Computed values

When the etch step (*Ge)GeF3 + HCl(g) → *GeH + GeClF3(g) (HCl breaking the last Ge-Ge back bond; once the site has reacted with 2 HF) on Ge(111) with a monolayer of H (one on each outermost Ge atom) (cell area 1.25 nm²) is calculated with transition-state theory on RPBE//r²SCAN+rVV10 (remark: r2SCAN+rVV10 missed its lab check on barriers), the log10 of the rate of passage through the TS in s⁻¹ per free site from the gas-phase reactant at 1 Torr and 25 °C is -20.6, the log10 of the rate of passage through the TS in s⁻¹ per free site from the gas-phase reactant at 1 Torr and 250 °C is -10.4 and the log10 of the rate of passage through the TS in s⁻¹ per free site from the gas-phase reactant at 1 Torr and 600 °C is -4.8.

When the reaction O-InMe2* + H2O2 → O-InMe(OMe)* + H2O (oxidant's insertion; following O-H* + InMe3 → O-InMe2* + CH4; the grafted In is bonded to one O and one OH of the surface) on α-cristobalite SiO2(101) at a hydroxyl coverage of 4.9 nm⁻² (one OH per silanol Si) (cell area 1.63 nm²) is calculated with transition-state theory on HSE06-D3(BJ)//r²SCAN+rVV10 with a CCSD(T) cluster correction (remark: not checked against measurements; a higher saddle may lie on the way; other bonds change too), the lg(r/s⁻¹) per vacant site for reaction from the gas phase at 100 °C and 1 Torr is -6.0, the lg(r/s⁻¹) per vacant site for reaction from the gas phase at 200 °C and 1 Torr is -4.4, the lg(r/s⁻¹) per vacant site for reaction from the gas phase at 300 °C and 1 Torr is -3.4, the lg(r/s⁻¹) per vacant site for reaction from the gas phase at 400 °C and 1 Torr is -2.6, the base-10 log of the elementary-step rate constant, in s⁻¹, from the adsorbed initial state at 100 °C is -4.4 and the base-10 log of the elementary-step rate constant, in s⁻¹, from the adsorbed initial state at 200 °C is -0.6.